Computed values

NbTiHf2Si8 in Pm, neutral Si vacancy (V_Si) (site 4 of 8), cell size N_atoms = 24; HSE06; DOS within ~0.4 eV of EF 0.239 states/eV per atom
cubic perovskite FeSrO3; PBEsol; DOS within ~0.4 eV of EF 0.243 states/eV per atom; spin polarization around the Fermi energy -34.64 %; largest on-site spin moment 2.658 μB [experimental value: ordered moment = 2.7 μB (cubic perovskite, for Fe, spiral order, near-stoichiometric oxygen)]
WV6Ge in Amm2, neutral Ge-on-vanadium antisite (Ge_V) (site 3 of 4), cell size N_atoms = 32; PBEsol; DOS within ~0.4 eV of EF 0.972 states/eV per atom
PtSnTa2Se8 in P3m1; LDA; DOS within ~0.4 eV of EF 0.335 states/eV per atom
Y2AgSn in P4/mmm; rMS-RPBEl; DOS within ~0.4 eV of EF 0.757 states/eV per atom
AgSr5O6 in C2/m; PBEsol; DOS within ~0.4 eV of EF 0.358 states/eV per atom
AlV2C MAX phase in P63/mmc, O at the C position (O_C), 1 out of 8; LAK; DOS within ~0.4 eV of EF 0.547 states/eV per atom
Ta2Mo4RuIr in Pmmm; r2SCAN; DOS within ~0.4 eV of EF 0.968 states/eV per atom; G_Hill 114.8 GPa; polycrystalline Young's modulus (Hill) 302.3 GPa; isotropic Poisson ratio (VRH) 0.317; isotropic aggregate VP 5.608 km s⁻¹; transverse sound velocity vt of the polycrystalline aggregate 2.903 km s⁻¹
Al2CuNiPt2Ti2 in P-4m2, Zn at the Cu position (Zn_Cu), 1 out of 4; HISS; DOS within ~0.4 eV of EF 0.345 states/eV per atom
Cu6LaSi2 in P4/mmm, neutral Si vacancy (V_Si), cell size N_atoms = 36; r2SCAN; DOS within ~0.4 eV of EF 0.359 states/eV per atom
Al3Pd in P21/m, Cd at the Al position (Cd_Al) (3-fold site), with 5.56% cadmium; r2SCAN; DOS within ~0.4 eV of EF 0.255 states/eV per atom
Al4Ag2Ni in I4mm, neutral Ni-on-Ag antisite (Ni_Ag) (site 2 of 2), cell size N_atoms = 35; HSE06; DOS within ~0.4 eV of EF 0.319 states/eV per atom